Calculated properties

PET-OMat-S (machine-learned potential) gives HfYN2 in R-3m, No. 166 an elastic modulus C44 of 156.9 GPa, a Poisson's ratio from the Hill-averaged bulk and shear moduli of 0.210, a polycrystalline P-wave velocity of 6.454 km s⁻¹, a transverse sound velocity v_t of the polycrystalline aggregate of 3.908 km s⁻¹ and a θ_D^el of 547.8 K.

PET-OMat-S (machine-learned potential) gives CoMnYGe2 in I-4m2, No. 119 an elastic modulus C44 of 58.66 GPa, a Poisson's ratio from the Hill-averaged bulk and shear moduli of 0.294, a polycrystalline P-wave velocity of 5.090 km s⁻¹, a transverse sound velocity v_t of the polycrystalline aggregate of 2.751 km s⁻¹ and a θ_D^el of 358.4 K.

MACE-MPA-0 (machine-learned potential) gives Ni2CaGeSi in P4/nmm, No. 129 an elastic modulus C44 of 47.27 GPa, a Poisson's ratio from the Hill-averaged bulk and shear moduli of 0.314, a polycrystalline P-wave velocity of 5.406 km s⁻¹, a transverse sound velocity v_t of the polycrystalline aggregate of 2.818 km s⁻¹ and a θ_D^el of 373.0 K.

EAM (force field) predicts that Pt5Pd4Fe4 in I4/m, No. 87 has an elastic modulus C44 of 96.24 GPa, a Poisson's ratio from the Hill-averaged bulk and shear moduli of 0.370, a polycrystalline P-wave velocity of 4.625 km s⁻¹, a transverse sound velocity v_t of the polycrystalline aggregate of 2.101 km s⁻¹ and a θ_D^el of 295.3 K.

MACE-MPA-0 (machine-learned potential) gives In4Co6PdAu in P3m1, No. 156 an elastic modulus C44 of 18.67 GPa, a Poisson's ratio from the Hill-averaged bulk and shear moduli of 0.418, a polycrystalline P-wave velocity of 3.791 km s⁻¹, a transverse sound velocity v_t of the polycrystalline aggregate of 1.419 km s⁻¹ and a θ_D^el of 193.9 K.

PET-OMat-S (machine-learned potential) predicts that ZnCuPdSr in R3m, No. 160 has an elastic modulus C44 of 11.77 GPa, a Poisson's ratio from the Hill-averaged bulk and shear moduli of 0.314, a polycrystalline P-wave velocity of 3.493 km s⁻¹, a transverse sound velocity v_t of the polycrystalline aggregate of 1.818 km s⁻¹ and a θ_D^el of 216.0 K.

EAM (force field) gives Co9WTa2 in R3m, No. 160 an elastic modulus C44 of 50.74 GPa, a Poisson's ratio from the Hill-averaged bulk and shear moduli of 0.395, a polycrystalline P-wave velocity of 4.762 km s⁻¹, a transverse sound velocity v_t of the polycrystalline aggregate of 1.983 km s⁻¹ and a θ_D^el of 289.9 K.

MACE-MPA-0 (machine-learned potential) predicts that PtFe3Hf4 in P4/mmm, No. 123 has an elastic modulus C44 of 52.59 GPa, a Poisson's ratio from the Hill-averaged bulk and shear moduli of 0.338, a polycrystalline P-wave velocity of 3.797 km s⁻¹, a transverse sound velocity v_t of the polycrystalline aggregate of 1.878 km s⁻¹ and a θ_D^el of 248.1 K.

PET-OMat-S (machine-learned potential) predicts that Ir4FeLa2Ge3 in P-4m2, No. 115 (remark: not the ground state) has an elastic modulus C44 of 54.06 GPa, a Poisson's ratio from the Hill-averaged bulk and shear moduli of 0.338, a polycrystalline P-wave velocity of 4.221 km s⁻¹, a transverse sound velocity v_t of the polycrystalline aggregate of 2.087 km s⁻¹ and a θ_D^el of 262.7 K.

SevenNet-0 (machine-learned potential) gives Mn2AlGa in P4/mmm an elastic modulus C44 of 75.50 GPa, a Poisson's ratio from the Hill-averaged bulk and shear moduli of 0.319, a polycrystalline P-wave velocity of 5.072 km s⁻¹, a transverse sound velocity v_t of the polycrystalline aggregate of 2.613 km s⁻¹ and a θ_D^el of 368.3 K.

MACE-MPA-0 (machine-learned potential) predicts that MgSc2Ni in P4/mmm has an elastic modulus C44 of 42.07 GPa, a Poisson's ratio from the Hill-averaged bulk and shear moduli of 0.286, a polycrystalline P-wave velocity of 5.239 km s⁻¹, a transverse sound velocity v_t of the polycrystalline aggregate of 2.867 km s⁻¹ and a θ_D^el of 351.9 K.

GGA-PBEsol gives InRu4Zr5 in P4/mmm, No. 123 an elastic modulus C44 of 69.78 GPa, a Poisson's ratio from the Hill-averaged bulk and shear moduli of 0.315, a polycrystalline P-wave velocity of 5.260 km s⁻¹, a transverse sound velocity v_t of the polycrystalline aggregate of 2.734 km s⁻¹ and a θ_D^el of 348.7 K.

MACE-MPA-0 (machine-learned potential) gives Sn3Ge12C in P3m1, No. 156 an elastic modulus C44 of 25.33 GPa, a Poisson's ratio from the Hill-averaged bulk and shear moduli of 0.302, an empirically predicted hardness H_V of 4.209 GPa, a polycrystalline P-wave velocity of 4.300 km s⁻¹, a transverse sound velocity v_t of the polycrystalline aggregate of 2.291 km s⁻¹ and a θ_D^el of 263.4 K.

PET-MAD-S 1.6 (machine-learned potential) gives CuZr6Te2 in P-62m, No. 189 an elastic modulus C44 of 65.45 GPa, a Poisson's ratio from the Hill-averaged bulk and shear moduli of 0.282, a polycrystalline P-wave velocity of 5.053 km s⁻¹, a transverse sound velocity v_t of the polycrystalline aggregate of 2.782 km s⁻¹ and a θ_D^el of 331.9 K.

SevenNet-l3i5 (machine-learned potential) predicts that AlB4N5 in I-4 has an elastic modulus C44 of 233.8 GPa, a Poisson's ratio from the Hill-averaged bulk and shear moduli of 0.235, an empirically predicted hardness H_V of 28.57 GPa, a polycrystalline P-wave velocity of 12.62 km s⁻¹, a transverse sound velocity v_t of the polycrystalline aggregate of 7.425 km s⁻¹ and a θ_D^el of 1294 K.

PET-OMat-S (machine-learned potential) gives TiCr4C5 in R-3m, No. 166 an elastic modulus C44 of 186.0 GPa, a Poisson's ratio from the Hill-averaged bulk and shear moduli of 0.241, a polycrystalline P-wave velocity of 9.047 km s⁻¹, a transverse sound velocity v_t of the polycrystalline aggregate of 5.282 km s⁻¹ and a θ_D^el of 845.8 K.

MACE-MPA-0 (machine-learned potential) predicts that SnAgZr in I4/mmm, No. 139 has an elastic modulus C44 of 29.80 GPa, a Poisson's ratio from the Hill-averaged bulk and shear moduli of 0.331, a polycrystalline P-wave velocity of 4.398 km s⁻¹, a transverse sound velocity v_t of the polycrystalline aggregate of 2.213 km s⁻¹ and a θ_D^el of 265.4 K.

PET-MAD-S 1.6 (machine-learned potential) predicts that Hg2NCl in P63/mmc, No. 194 has an elastic modulus C44 of 6.64 GPa, a Poisson's ratio from the Hill-averaged bulk and shear moduli of 0.415, a polycrystalline P-wave velocity of 3.157 km s⁻¹, a transverse sound velocity v_t of the polycrystalline aggregate of 1.201 km s⁻¹ and a θ_D^el of 136.1 K.

PET-OMAD-S (machine-learned potential) predicts that TlIn2RbSe4 in P-6m2, No. 187 has an elastic modulus C44 of 18.08 GPa, a Poisson's ratio from the Hill-averaged bulk and shear moduli of 0.313, a polycrystalline P-wave velocity of 3.195 km s⁻¹, a transverse sound velocity v_t of the polycrystalline aggregate of 1.667 km s⁻¹ and a θ_D^el of 184.7 K.

optB88-vdW predicts that NaBrF6 in R-3m has an elastic modulus C44 of -53.55 GPa.

GGA-PBEsol gives MoO2 in Pa-3, No. 205 an elastic modulus C44 of 118.2 GPa, a highest spin moment of any atom of 1.656 μ_B, a Poisson's ratio from the Hill-averaged bulk and shear moduli of 0.315, a polycrystalline P-wave velocity of 7.753 km s⁻¹, a transverse sound velocity v_t of the polycrystalline aggregate of 4.032 km s⁻¹ and a θ_D^el of 618.9 K.

PET-MAD-S 1.6 (machine-learned potential) predicts that Mg4NaBa3 in P4/mmm, No. 123 has an elastic modulus C44 of 10.61 GPa, a Poisson's ratio from the Hill-averaged bulk and shear moduli of 0.279, a polycrystalline P-wave velocity of 3.057 km s⁻¹, a transverse sound velocity v_t of the polycrystalline aggregate of 1.692 km s⁻¹ and a θ_D^el of 166.0 K.

PET-OMAD-S (machine-learned potential) predicts that TlRh2Nb2Sb in I-42d, No. 122 has an elastic modulus C44 of 56.71 GPa, a Poisson's ratio from the Hill-averaged bulk and shear moduli of 0.336, a polycrystalline P-wave velocity of 4.776 km s⁻¹, a transverse sound velocity v_t of the polycrystalline aggregate of 2.374 km s⁻¹ and a θ_D^el of 295.4 K.

PET-MAD-S 1.6+D3(BJ) (machine-learned potential) predicts that GaLiS2 in I-42d, No. 122 has an elastic modulus C44 of 36.40 GPa, a Poisson's ratio from the Hill-averaged bulk and shear moduli of 0.289, a polycrystalline P-wave velocity of 5.200 km s⁻¹, a transverse sound velocity v_t of the polycrystalline aggregate of 2.834 km s⁻¹ and a θ_D^el of 349.1 K.